crystal	case	functional	remark	initial-state O 1s binding energy relative to the average for oxygen in the defect-free film [eV]	initial-state contribution to the O 1s binding energy shift, referenced to the same atom with no defect present [eV]
low-density amorphous InGaZnO4 (5.24 g/cm³)	O atom (bonded to 1 In, 1 Ga and 2 Zn; 2.68 Å from the defect) at an O vacancy (charge +2; the missing O was bonded to 1 In, 2 Ga and 1 Zn; nearest metals Ga at 1.9 Å, Ga at 2.0 Å, Zn at 2.1 Å, In at 2.5 Å and Zn at 3.7 Å)	r2SCAN meta-GGA	not checked against measurements; a learned potential made the glass; includes a lasting rearrangement of the glass; without the cell's charged background, about 0.2 eV higher per unit of positive charge; with the core hole its sign may differ	0.34	0.61